gold aluminum sulfide AuAlS2 [R-3m] / PET-OMat-S+D3(BJ) (machine-learned potential) / elastic constant C44 3.53 GPa / ν_VRH 0.391 / longitudinal wave velocity of the polycrystalline aggregate 4.292 km s⁻¹ / shear sound speed (polycrystalline) 1.817 km s⁻¹ / Debye temperature from elastic constants 229.1 K
scandium nickel aluminum silicide Sc3NiAl3Si2 [P-62m] / MACE-MPA-0 (machine-learned potential) / elastic constant C44 93.23 GPa / ν_VRH 0.220 / longitudinal wave velocity of the polycrystalline aggregate 7.256 km s⁻¹ / shear sound speed (polycrystalline) 4.349 km s⁻¹ / Debye temperature from elastic constants 563.5 K
Cd2Mg5S7 [R3m] / MACE-MPA-0+D3(BJ) (machine-learned potential) / elastic constant C44 14.63 GPa / ν_VRH 0.370 / longitudinal wave velocity of the polycrystalline aggregate 5.299 km s⁻¹ / shear sound speed (polycrystalline) 2.408 km s⁻¹ / Debye temperature from elastic constants 283.3 K
Ba2ZnAl7 [P-4m2] / SevenNet-0 (machine-learned potential) / elastic constant C44 11.22 GPa / ν_VRH 0.377 / longitudinal wave velocity of the polycrystalline aggregate 3.999 km s⁻¹ / shear sound speed (polycrystalline) 1.780 km s⁻¹ / Debye temperature from elastic constants 208.1 K
titanium hafnium aluminum carbide Ti3HfAl2C2 [P3m1] / PET-OMat-S (machine-learned potential) / elastic constant C44 96.71 GPa / ν_VRH 0.194 / longitudinal wave velocity of the polycrystalline aggregate 6.916 km s⁻¹ / shear sound speed (polycrystalline) 4.260 km s⁻¹ / Debye temperature from elastic constants 571.1 K
copper aluminum bismuth selenide CuAl2BiSe2 [I-4m2] / PBEsol / elastic constant C44 32.20 GPa / ν_VRH 0.317 / longitudinal wave velocity of the polycrystalline aggregate 4.124 km s⁻¹ / shear sound speed (polycrystalline) 2.135 km s⁻¹ / Debye temperature from elastic constants 244.8 K
CsRbAg2Te2 [P-3m1] / SevenNet-0+D3(BJ) (machine-learned potential) / elastic constant C44 8.99 GPa / ν_VRH 0.281 / longitudinal wave velocity of the polycrystalline aggregate 2.544 km s⁻¹ / shear sound speed (polycrystalline) 1.403 km s⁻¹ / Debye temperature from elastic constants 142.6 K
Ta4Ni3 intermetallic [P6/mmm] / EAM (force field) / elastic constant C44 15.21 GPa / ν_VRH 0.375 / longitudinal wave velocity of the polycrystalline aggregate 3.712 km s⁻¹ / shear sound speed (polycrystalline) 1.660 km s⁻¹ / Debye temperature from elastic constants 227.4 K
AgCuAl2Se4 [I-42m] / PET-OMat-S+D3(BJ) (machine-learned potential) / elastic constant C44 26.18 GPa / ν_VRH 0.361 / longitudinal wave velocity of the polycrystalline aggregate 4.362 km s⁻¹ / shear sound speed (polycrystalline) 2.034 km s⁻¹ / Debye temperature from elastic constants 240.9 K
Hf4PdHg intermetallic [P4/mmm] / SevenNet-l3i5 (machine-learned potential) / elastic constant C44 37.72 GPa / ν_VRH 0.420 / longitudinal wave velocity of the polycrystalline aggregate 3.320 km s⁻¹ / shear sound speed (polycrystalline) 1.233 km s⁻¹ / Debye temperature from elastic constants 151.8 K
MgLaPd2Al [I-4m2] / MACE-MPA-0 (machine-learned potential) / elastic constant C44 23.59 GPa / ν_VRH 0.371 / longitudinal wave velocity of the polycrystalline aggregate 3.915 km s⁻¹ / shear sound speed (polycrystalline) 1.773 km s⁻¹ / Debye temperature from elastic constants 216.2 K
Cd4ZnS4Te [I-4m2] / PET-MAD-S 1.6 (machine-learned potential) / elastic constant C44 23.95 GPa / ν_VRH 0.359 / longitudinal wave velocity of the polycrystalline aggregate 4.026 km s⁻¹ / shear sound speed (polycrystalline) 1.889 km s⁻¹ / Debye temperature from elastic constants 214.2 K
In2AlNP2 [I-4m2] / PBEsol / elastic constant C44 51.21 GPa / ν_VRH 0.306 / HV (empirical estimate) 6.055 GPa / longitudinal wave velocity of the polycrystalline aggregate 5.602 km s⁻¹ / shear sound speed (polycrystalline) 2.960 km s⁻¹ / Debye temperature from elastic constants 362.3 K
SrLaAgAl [F-43m] / PBEsol / elastic constant C44 30.48 GPa / directionally averaged bare plasma frequency 3.883 eV / ν_VRH 0.304 / longitudinal wave velocity of the polycrystalline aggregate 3.634 km s⁻¹ / shear sound speed (polycrystalline) 1.927 km s⁻¹ / Debye temperature from elastic constants 211.9 K
yttrium gallium aluminum nitride YGa2AlN4 [I-4] / PET-MAD-S 1.6+D3(BJ) (machine-learned potential) / elastic constant C44 106.1 GPa / ν_VRH 0.324 / longitudinal wave velocity of the polycrystalline aggregate 7.093 km s⁻¹ / shear sound speed (polycrystalline) 3.622 km s⁻¹ / Debye temperature from elastic constants 521.5 K
Hg3Zn2S4Te [R3m] / Stillinger-Weber (force field) / elastic constant C44 22.71 GPa / ν_VRH 0.346 / longitudinal wave velocity of the polycrystalline aggregate 4.192 km s⁻¹ / shear sound speed (polycrystalline) 2.035 km s⁻¹ / Debye temperature from elastic constants 234.2 K